Computed values

[B2GP-PLYP-D3(BJ)//ωB97X-D3(BJ)] dissociative electron ionisation of an isolated HNCO molecule giving neutral HNC, O⁺ and 2 outgoing electrons, parent molecule: isocyanic acid (remark: this method's mean absolute error is over its lab check's limit): thermochemical threshold energy at 0 K = 19.43 eV
[rev-vdW-DF2] loss of one Br atom from adsorbed Al(C₂H₅)Br₂ to the surface, forming Al(C₂H₅)Br* and Br*, on Al-terminated Al₃Ti(110) (remark: this method missed its lab check; the top lies below the separated reactants or products): activation barrier from the adsorbed reactant = 0.10 eV, energy of the transition state relative to the gas-phase reactant = -1.83 eV
[r2SCAN+rVV10//rev-vdW-DF2] gaseous Cd2I4 in the saturated vapor over solid CdI2, layered structure, space group P-3m1, 1 formula unit per primitive cell (remark: the same calculation in rev-vdW-DF2 missed its lab check on differences between like compounds; melting and decomposition are ignored): mole fraction (at the temperature where the vapor pressure is 1 Torr) = 0.017
[CCSD(T)//ωB97X-D3(BJ)] neutral loss of OH on electron ionization of gaseous SnF(OH) (products: SnF⁺ + OH + 2 e⁻) (remark: not checked against measurements): thermochemical threshold energy at 0 K = 11.40 eV
[HSE06 on r2SCAN geometries] Si₃Ge in the P-4m2 structure with phosphorus substituting for 4.17% of the silicon (1.5×10²¹ dopant atoms per cm³), ordered alloy, periodic array of neutral dopants, site beside 4 Si, at the undoped r2SCAN lattice, site symmetry -42m, no spin-orbit coupling (remark: this method missed its lab check; another form is close in energy, and other methods may prefer it): optical effective mass along c (undoped host with as many electrons in rigid bands) = 0.470 m_e, optical effective mass perpendicular to c (undoped host with as many electrons in rigid bands) = 0.435 m_e
[r2SCAN+rVV10] bare Si(001) slab with the (2×1) reconstruction, band of the antisymmetric Ge-H stretch of GeH3 bonded to Ge (2 modes per cell) at the reacting site after the step GeH4(g) → GeH3* + H* (at neighbouring atoms of two dimers in one row (bare Si and bare Ge)), 2.4 nm² cell (remark: the product may have lower forms): harmonic wavenumber (intensity-weighted mean) = 2161 cm-1, anharmonic wavenumber (Morse estimate) = 2083 cm-1, harmonic wavenumber with D in place of H = 1540 cm-1
[rev-vdW-DF2//r2SCAN+rVV10] initially bare monoclinic ZrO2(-111), after adsorbing 6.8 HF per nm², 1.33 nm² cell (remark: a rebuilt layer, which a real surface needn't reach): shift of the vacuum level from the unmodified surface (against the potential deep in the slab) = 0.49 eV
[r2SCAN-D4//ωB97X-D3(BJ)] an intermediate of the gas-phase ligand exchange NbCl5 + Al(C2H5)3 → Nb(C2H5)Cl4 + Al(C2H5)2Cl, singlet, with both the old and the new bonds (remark: not checked against measurements): enthalpy at 298 K relative to the separated reactants = -78.2 kJ/mol
[ωB97M-V//ωB97X-D3(BJ)] gas-phase dissociation SiH2(OSiMe3)⁺ → SiH2⁺ + OSiMe3 (remark: not checked against measurements): dissociation energy at 0 K = 6.85 eV
[PBEsol] YCu (#221), r2SCAN structure: ballistic conductance per area (across the (001) plane) = 0.597 ×10¹⁵ S/m², ballistic conductance per area (across the (110) plane) = 0.656 ×10¹⁵ S/m², ballistic conductance per area (across the (111) plane) = 0.687 ×10¹⁵ S/m²
[RPBE] hcp ruthenium metal (#194), diffusion of interstitial fluorine, path: the lowest for long-range travel along one line (remark: the same calculation in PBEsol missed its lab check): lowest principal value of the saddle's elastic dipole less the ground state's orientation average (positive if it expands the crystal) = -17.9 eV, middle principal value of the saddle's elastic dipole less the ground state's orientation average (positive if it expands the crystal) = 7.7 eV, highest principal value of the saddle's elastic dipole less the ground state's orientation average (positive if it expands the crystal) = 7.7 eV
[PBEsol ΔSCF on r2SCAN+rVV10 geometries] bare (0001) surface of α-Al₂O₃, surface Al atom (bonded to 3 O; level with the surface's top heavy atom; one of 7 alike) (remark: its calibration, in a metal, may not carry over): core-level Al 2p3/2 binding energy (from the vacuum level, calibrated to one measured line) = 78.91 eV